Calculated properties

Compound	Symmetry	System	Theory	Result
Sr$_{2}$N$_{2}$Cl	C2/c	-3% biaxial strain in the (001) plane, other dimensions held	MACE-MPA-0 (machine-learned potential)	minimum optical phonon frequency ω$_{min}$ at the Γ point (imaginary modes negative) 86.79 cm⁻¹
IrAuCu$_{2}$	R3m	-	N12	formation energy 0.13 eV per atom
IrPTe	P2$_{1}$3	on the lattice of IrAsTe	LAK	theoretical E$_{g}$^dir 1.835 eV
Sc$_{6}$AsP$_{2}$S$_{3}$	C2/m	-	DFT-HSE06	mean density of states in a window of roughly ±0.4 eV centred on E$_{F}$ 0.318 states/eV per atom; maximum phonon frequency at Γ (simulation cell) 355.9 cm⁻¹; Sc$_{2}$AsS–Sc$_{2}$PS mixing energy (R$\bar{3}$m endmembers as reference) 1.726 meV atom⁻¹
V$_{2}$Al	Cmcm	-	r2SCAN-L	V/N 13.8 A^3/atom
MgNb$_{2}$Ni$_{3}$	P4/mmm	+0.8% biaxial strain in the (001) plane	PBEsol+SOC	mean density of states in a window of roughly ±0.2 eV centred on E$_{F}$ 0.752 states/eV per atom
RbKSn$_{2}$Sb$_{2}$	P4mm	-	r2SCAN+D3(BJ)	mean density of states in a window of roughly ±0.2 eV centred on E$_{F}$ 0.429 states/eV per atom
NaAgGa$_{2}$Te$_{4}$	I$\bar{4}$	-2.25% biaxial strain in the (001) plane, other dimensions held	WC	strain energy E$_{s}$ 8.886 meV atom⁻¹; mean in-plane stress σ$_{∥}$ (positive = tensile) -2.087 GPa